{"formula": "[Zr(C3H4O3)(OH)2(H2O)3] in aqueous solution", "case": "distorted pentagonal bipyramidal, singlet, ligand bound by 1 alcohol O and 1 carboxyl O; ligand, in any protonation state: L-lactate", "xc": "B3LYP-D4/C-PCM with no outer waters", "bond length from Zr to the ligand's alcohol O [Å]": 2.041, "Zr–O(carboxyl) bond length [Å]": 2.202, "d_min(Zr–OH) [Å]": 2.013, "Zr–OH bond length (max) [Å]": 2.056, "shortest Zr–OH2 bond length [Å]": 2.321, "max. zirconium–water bond length r(Zr–O_w) [Å]": 2.409}